With DFT (r2SCAN), we obtain for CrV₂Ti (P4/mmm) an E_form of 0.1 eV atom⁻¹.

With hybrid DFT (HSE06), we obtain for Al2BNP2 (Cm) (remark: doubtful: it includes the strain energy of another functional's geometry) an E_form of -0.6 eV atom⁻¹.

Calculations on tin dioxide (P3₂21) with DFT (r2SCAN) yield an E_form of -1.4 eV atom⁻¹. In experiments on SnO2 (tetragonal, P42/mnm), the formation enthalpy is -580.7 kJ/mol (298 K).

With DFT-LDA, we obtain for Fe₂La₂Si₂C (C2/m) (remark: doubtful: it includes the strain energy of another functional's geometry) an E_form of -0.7 eV atom⁻¹.

Calculations on TiHf₂CN₂ (I4/mmm) with r2SCAN-L yield an E_form of -1.7 eV atom⁻¹.

Calculations on HfBa₂O₄ (Pbam) with WC (remark: doubtful: it includes the strain energy of another functional's geometry) yield an E_form of -3.1 eV atom⁻¹.

Calculations on GaRu₂W (Fm-3m) with hybrid DFT (HSE06) (remark: doubtful: it includes the strain energy of another functional's geometry) yield an E_form of -0.2 eV atom⁻¹.

With optB88-vdW, we obtain for NiCo₂Fe₆Si₃ (Imm2) (remark: doubtful: it includes the strain energy of another functional's geometry) an E_form of -0.3 eV atom⁻¹.

With DFT (PBEsol), we obtain for WInN₃ (R3c) an E_form of -0.1 eV atom⁻¹.

With PET-OMat-S (machine-learned potential), we obtain for FeRuCuAl3 (I4/mmm) an E_form of -0.4 eV atom⁻¹.

With PET-OMat-S (machine-learned potential), we obtain for ZnNaP (P4/nmm) an E_form of -0.4 eV atom⁻¹.

Calculations on Ni₃PdSi₂ (P4mm) with hybrid DFT (HSE06) yield an E_form of -0.6 eV atom⁻¹.

Calculations on KCuAl2Se4 (I-4) with DFT (r2SCAN) yield an E_form of -0.9 eV atom⁻¹.

With hybrid DFT (HSE06), we obtain for AlIrFeTa (F-43m) an E_form of -0.6 eV atom⁻¹.

With mBEEF, we obtain for SnRh₃CaGe (P-6m2) (remark: doubtful: it includes the strain energy of another functional's geometry) an E_form of -0.7 eV atom⁻¹.

Calculations on Mg2ZnO3 (C2/c) with hybrid DFT (HSE06) (remark: doubtful: it includes the strain energy of another functional's geometry) yield an E_form of -2.3 eV atom⁻¹.

With WC, we obtain for ordered CsK₀.₅Rb₀.₅AuP (Pm) an E_form of -0.5 eV atom⁻¹.

With DFT-LDA, we obtain for ThCr2Si2-type Rh₂BaAs₂ (I4/mmm) (remark: doubtful: it includes the strain energy of another functional's geometry) an E_form of -0.8 eV atom⁻¹.

With r2SCAN+D3(BJ), we obtain for PtZr₂S₄Se₂ (C2/m) an E_form of -1.3 eV atom⁻¹.

With rVV10, we obtain for TeOH₂ (Pca2₁) an E_form of -0.1 eV atom⁻¹.

With r2SCAN+SOC, we obtain for ZrYGe (P4/nmm) an E_form of -0.8 eV atom⁻¹.

With PET-MAD-S 1.6 (machine-learned potential), we obtain for CdSnF6 (Fm-3m) an E_form of -2.6 eV atom⁻¹.

Calculations on NiAsSe (Pmn2₁) with DFT-LDA yield an E_form of -0.4 eV atom⁻¹.

With DFT (r2SCAN), we obtain for GaRh₂Co₄Mo (P4/mmm) (remark: doubtful: the reference from which the result counts may be unsound) an E_form of 0.0 eV atom⁻¹.

Calculations on MgScCu (Cmcm) with MACE-MPA-0 (machine-learned potential) yield an E_form of -0.2 eV atom⁻¹.

Calculations on Al₄Cu₂RuIr (Cmm2) with DFT (PBEsol) yield an E_form of -0.6 eV atom⁻¹.

Calculations on CrGe₂ (P6₂22) with hybrid DFT (HSE06) yield an E_form of 0.5 eV atom⁻¹.

With PET-MAD-S 1.6 (machine-learned potential), we obtain for Ir₃Rh (Cmmm) an E_form of 0.0 eV atom⁻¹.

With DFT (r2SCAN), we obtain for HfNb₃CN₃ (P4mm) an E_form of -1.2 eV atom⁻¹.

Calculations on silver indium selenide (P3m1) with DFT (r2SCAN) yield an E_form of -0.4 eV atom⁻¹. Experiment gives AgInSe2 (I-42d) a formation enthalpy of -241.8 kJ/mol.

Calculations on Zn₂Ca₂SiAs (P-6m2) with WC (remark: doubtful: it includes the strain energy of another functional's geometry) yield an E_form of -0.6 eV atom⁻¹.

Calculations on PdBaP₂ (Cmcm) with optPBE-vdW yield an E_form of -0.8 eV atom⁻¹.